* C9H8BrNO [P-1]: r2SCAN+D3(BJ) longest distance from C to its first shell of neighbours 1.503 Å
* C14H10 [P21], pressurized to 3 GPa: r2SCAN+D3(BJ) longest distance from C to its first shell of neighbours 1.443 Å, change in volume -14.12 %
* C7H10O5 [P1], at 4 GPa: r2SCAN+D3(BJ) longest distance from C to its first shell of neighbours 1.491 Å
* C17H15NO4 [P1], biaxial ε_∥ = -1%, (001) plane: rVV10 (remark: doubtful: the result may have an error that comes from the set-up or the analysis) longest distance from C to its first shell of neighbours 1.518 Å
* C4H3N3 [Pc]: r2SCAN+D3(BJ) longest distance from C to its first shell of neighbours 1.406 Å
* Mn2C [Pnnm], +1.6% uniaxial strain along [010]: DFT-PBEsol longest distance from C to its first shell of neighbours 1.942 Å, mean transverse strain -0.439 %
* Y2FeC2 [C2/m], biaxial ε_∥ = +1.5%, (001) plane: DFT-PBEsol longest distance from C to its first shell of neighbours 1.874 Å, strain normal to the (001) plane -0.903 %
* C4H8N10O8 [P-1], biaxial ε_∥ = -0.8%, (010) plane: r2SCAN+D3(BJ) longest distance from C to its first shell of neighbours 1.444 Å, strain normal to the (010) plane 0.742 %
* C5H5Br5 [P21/c], pressurized to 4 GPa: r2SCAN+D3(BJ) longest distance from C to its first shell of neighbours 1.089 Å, change in volume -16.51 %
* C8H5ClN4 [P-1], biaxial ε_∥ = +1%, (001) plane: r2SCAN+D3(BJ) longest distance from C to its first shell of neighbours 1.472 Å, strain normal to the (001) plane -0.566 %
* α-tetrathiafulvalene (C6H4S4), pressurized to 4 GPa: r2SCAN+D3(BJ) longest distance from C to its first shell of neighbours 1.346 Å, change in volume -15.75 %
* C52H32N6 [P-1], pressurized to 0.5 GPa: HSE06+D3 longest distance from C to its first shell of neighbours 1.475 Å, change in volume -3.930 %
* C4H6N2O4 [P-1], at 3 GPa: r2SCAN+D3(BJ) longest distance from C to its first shell of neighbours 1.526 Å, change in volume -11.08 %
* C28H20N2O2S2 [P21/c], pressurized to 1 GPa: r2SCAN+D3(BJ) longest distance from C to its first shell of neighbours 1.509 Å, change in volume -6.022 %
* C28H30O2S2 [P-1], at 4 GPa: r2SCAN+D3(BJ) longest distance from C to its first shell of neighbours 1.491 Å, change in volume -16.32 %
* Ca2Fe2Pb2C [C2/m], biaxial ε_∥ = -4.5%, (001) plane: DFT-r2SCAN longest distance from C to its first shell of neighbours 1.745 Å, strain normal to the (001) plane 4.843 %
* C26H16O2 [P21/c], biaxial ε_∥ = +1%, (010) plane: r2SCAN+D3(BJ) longest distance from C to its first shell of neighbours 1.446 Å
* C5H8F4N2O [C2/c], pressurized to 2 GPa: r2SCAN+D3(BJ) longest distance from C to its first shell of neighbours 1.539 Å, change in volume -9.553 %
* CSe2 [Pnma]: HSE06+D3 longest distance from C to its first shell of neighbours 1.688 Å
* dichromium carbide [Fddd], biaxial ε_∥ = -1.5%, (001) plane: DFT-r2SCAN longest distance from C to its first shell of neighbours 2.153 Å, strain normal to the (001) plane 1.103 %
* Sn4SiCGe4 [P1], at 3 GPa: DFT-r2SCAN longest distance from C to its first shell of neighbours 1.881 Å, change in volume -3.798 %
* C4H10F4GeS2 [P21/c], pressurized to 4.5 GPa: r2SCAN+D3(BJ) longest distance from C to its first shell of neighbours 1.088 Å, change in volume -14.15 %
* Ti2Ta2Nb2C3 [C2/m], uniaxially strained by -1.5% along [100]: DFT-r2SCAN longest distance from C to its first shell of neighbours 2.198 Å, mean transverse strain 0.582 %
* C10H18Br2N4S2Sn [P-1], pressurized to 0.5 GPa: r2SCAN+D3(BJ) longest distance from C to its first shell of neighbours 1.349 Å, change in volume -3.853 %